Calculated properties

| compound | space group | system | functional | remark | result |
|---|---|---|---|---|---|
| interstitial hydrogen near the interface of amorphous SiO₂ on (010) β-Ga₂O₃ | - | 2.1 Å into the β-Ga2O3 from interface 2, bonded to 1 O at charge +1, bonded to 1 O at charge -1 | HSE06 hybrid DFT | one site in one model; one charge is only metastable; the H stays a proton, with its electrons on the stack's own atoms; this method missed its lab check; includes rebonding | mass-weighted distortion ΔQ (+1/-1) 10.6 amu^½ Å |
| α-quartz SiO₂ | - | Zr_Si–Oᵢ center, net spin 0 μB at charge 0 and 1 μB at charge -1 | HSE06 hybrid DFT | - | total mass-weighted distortion ΔQ (0/-1) 4.23 amu^½ Å; maximum ionic displacement between the 0 and -1 charge states 0.47 Å |
| BN | F-43m | Mg on B's site, net spin 1 μB at charge 0 and 0 μB at charge -1 | r2SCAN meta-GGA | depends on the cell's size | total mass-weighted distortion ΔQ (0/-1) 0.24 amu^½ Å; maximum ionic displacement between the 0 and -1 charge states 0.03 Å |
| V_Ge near the Al₂O₃/Ge(001) interface | - | 4.7 Å into the Ge from interface 1, the upper (001) face of Ge against Al2O3, at a site bonded to 4 Ge | HSE06 hybrid DFT | one site in one model; one charge is only metastable; not converged with the cell's size; this method missed its lab check; includes rebonding | mass-weighted distortion ΔQ (0/-2) 9.1 amu^½ Å |
| monoclinic ZrO₂ | - | Au_Zr, net spin 1 μB at charge -4 and 0 μB at charge -5 | DD-r2SCAN | it has rearranged away from the named sites; one charge is never the lowest (negative U); an unsure charge correction | total mass-weighted distortion ΔQ (-4/-5) 4.82 amu^½ Å; maximum ionic displacement between the -4 and -5 charge states 0.38 Å |
| β-Si3N4 | P63/m | Ti on Si's site next to a vacancy of N, on the N site with 3 Si neighbours at a mean 1.73 Å, net spin 0 μB at charge +1 and 1 μB at charge 0 | DD-r2SCAN | - | total mass-weighted distortion ΔQ (+1/0) 1.42 amu^½ Å; maximum ionic displacement between the +1 and 0 charge states 0.17 Å |
| wurtzite AlN | P6₃mc | S_N–V_Al center, net spin 1 μB at charge -1 and 0 μB at charge -2 | HISS | - | total mass-weighted distortion ΔQ (-1/-2) 1.25 amu^½ Å; maximum ionic displacement between the -1 and -2 charge states 0.13 Å |
| beta-Ga₂O₃ | - | C_O–V_O center, on the O site with 3 Ga neighbours at a mean 1.91 Å and the O site with 4 Ga neighbours at a mean 2.01 Å, net spin 0 μB at charge +2 and 1 μB at charge +1, in a metastable form at charge +2 | HSE06 hybrid DFT | one charge is never the lowest (negative U) | total mass-weighted distortion ΔQ (+2/+1) 1.85 amu^½ Å; maximum ionic displacement between the +2 and +1 charge states 0.12 Å |